Formula & Space group & Case & Functional & Remark & Result \\
\hline
zinc-blende SiGe & F-43m & interstitial F, an ordered alloy, in its lowest form at each charge & r2SCAN & the same atoms are lower as another defect; not checked against measurements & relaxation volume (charge +1, Fermi level at the valence band top) 16.1 Å³; relaxation volume (charge +1, Fermi level at the conduction band bottom) 13.3 Å³; slope of the formation energy with tensile biaxial strain in the (001) plane (charge +1, Fermi level at the valence band top) -110 meV/%; slope of the formation energy with tensile strain under uniaxial stress along [110] (charge +1, Fermi level at the valence band top, minimum over orientations) -96 meV/%; slope of the formation energy with tensile strain under uniaxial stress along [110] (charge +1, Fermi level at the valence band top, maximum over orientations) -10 meV/% \\
zinc-blende GaAs & F-43m & Ge on As's site, in its lowest form at each charge & r2SCAN & - & relaxation volume (charge -1, Fermi level at the valence band top) 1.2 Å³; relaxation volume (charge -1, Fermi level at the conduction band bottom) -16.5 Å³; slope of the formation energy with tensile biaxial strain in the (001) plane (charge -1, Fermi level at the valence band top) -6 meV/%; slope of the formation energy with tensile strain under uniaxial stress along [110] (charge -1, Fermi level at the valence band top) -3 meV/% \\